Computed values

r2SCAN+rVV10 predicts that ordered Ba0.8Sr0.2Te [R-3m] has a mean onsite force constant of the barium atoms of 61 N/m, a mean onsite force constant of the strontium atoms of 55 N/m and a mean onsite force constant of the tellurium atoms of 57 N/m.
r2SCAN+rVV10 predicts that Li3TeO4H [P21/m] has a mean onsite force constant of the lithium atoms of 82 N/m, a mean onsite force constant of the hydrogen atoms of 281 N/m, a mean onsite force constant of the tellurium atoms of 543 N/m and a mean onsite force constant of the oxygen atoms of 254 N/m.
r2SCAN+rVV10 predicts that InLaS3 [P21/m] has a mean onsite force constant of the lanthanum atoms of 100 N/m, a mean onsite force constant of the indium atoms of 152 N/m and a mean onsite force constant of the sulfur atoms of 105 N/m.
DFT-r2SCAN gives ordered Hf0.25Zr0.75O2 [P-1] a mean onsite force constant of the hafnium atoms of 366 N/m, a mean onsite force constant of the zirconium atoms of 361 N/m and a mean onsite force constant of the oxygen atoms of 217 N/m.
r2SCAN+rVV10 predicts that PdCs2Sb2 [Cmcm] has a mean onsite force constant of the cesium atoms of 25 N/m, a mean onsite force constant of the palladium atoms of 98 N/m and a mean onsite force constant of the antimony atoms of 101 N/m.
DFT-r2SCAN predicts that Ta2Mg3O8 [Cmce] has a mean onsite force constant of the magnesium atoms of 160 N/m, a mean onsite force constant of the tantalum atoms of 800 N/m and a mean onsite force constant of the oxygen atoms of 256 N/m.
DFT-r2SCAN predicts that W2ScYN6 [C2/c] has a mean onsite force constant of the yttrium atoms of 190 N/m, a mean onsite force constant of the scandium atoms of 185 N/m, a mean onsite force constant of the tungsten atoms of 803 N/m and a mean onsite force constant of the nitrogen atoms of 292 N/m.
r2SCAN+rVV10 predicts that K6O2IBr [P4/mmm] has a mean onsite force constant of the potassium atoms of 35 N/m, a mean onsite force constant of the oxygen atoms of 70 N/m, a mean onsite force constant of the iodine atoms of 27 N/m and a mean onsite force constant of the bromine atoms of 16 N/m.
DFT-r2SCAN gives Ca2PbSi3O9 [P-1] a mean onsite force constant of the calcium atoms of 123 N/m, a mean onsite force constant of the lead atoms of 110 N/m, a mean onsite force constant of the silicon atoms of 735 N/m and a mean onsite force constant of the oxygen atoms of 303 N/m.
r2SCAN+rVV10 predicts that MgCaSr2Se4 [P2/m] has a mean onsite force constant of the strontium atoms of 87 N/m, a mean onsite force constant of the calcium atoms of 86 N/m, a mean onsite force constant of the magnesium atoms of 38 N/m and a mean onsite force constant of the selenium atoms of 82 N/m.
r2SCAN+rVV10 predicts that Rb2PtS2 [Immm] has a mean onsite force constant of the rubidium atoms of 38 N/m, a mean onsite force constant of the platinum atoms of 220 N/m and a mean onsite force constant of the sulfur atoms of 134 N/m.
DFT-r2SCAN predicts that Rb2MnH5 [P4/mmm] has a mean onsite force constant of the rubidium atoms of 31 N/m, a mean onsite force constant of the manganese atoms of 235 N/m and a mean onsite force constant of the hydrogen atoms of 51 N/m.